Computed values

Crystal & Symmetry & Case & Functional & Remark & Result \\
\hline
TiN & Fm-3m & interstitial S, S takes a site of N and pushes that atom out, under 1 bar each of H2S and H2, if no compound forms & r²SCAN & not checked against measurements; the small cell strains the interstitial, raising its energy & log₁₀ solubility of S (S/host atomic ratio) at 100 °C -103.9; log₁₀ solubility of S (S/host atomic ratio) at 400 °C -58.6; log₁₀ solubility of S (S/host atomic ratio) at 800 °C -37.4 \\
elemental rhodium & #225 & one sulfur atom captured by a single vacancy, equilibrated vacancies, P_S₂ = 1 bar, provided no compound phase forms & RPBE on rescaled r2SCAN geometries & not checked against measurements & log₁₀ solubility of S (S/host atomic ratio) at 100 °C -12.7; log₁₀ solubility of S (S/host atomic ratio) at 400 °C -8.6; log₁₀ solubility of S (S/host atomic ratio) at 800 °C -6.6 \\
TiAl & P4/mmm & interstitial S, under 1 bar of S2, if no compound forms & r2SCAN+rVV10 on rescaled r2SCAN geometries & not checked against measurements; run without spin, though r2SCAN would give the crystal moments & log₁₀ solubility of S (S/host atomic ratio) at 400 °C -3.2; log₁₀ solubility of S (S/host atomic ratio) at 800 °C -4.0 \\
ruthenium monosilicide & #221 & S interstitial, at 1 bar S₂, assuming no compound formation & r2SCAN+rVV10 on rescaled r2SCAN geometries & not checked against measurements; the small cell strains the interstitial, raising its energy & log₁₀ solubility of S (S/host atomic ratio) at 100 °C -86.2; log₁₀ solubility of S (S/host atomic ratio) at 400 °C -49.8; log₁₀ solubility of S (S/host atomic ratio) at 800 °C -32.8 \\
palladium & #225 & S interstitial, at 1 bar S₂, assuming no compound formation & PBEsol on rescaled r2SCAN geometries & not checked against measurements; run without spin, though r2SCAN would give the crystal moments & log₁₀ solubility of S (S/host atomic ratio) at 800 °C -2.7 \\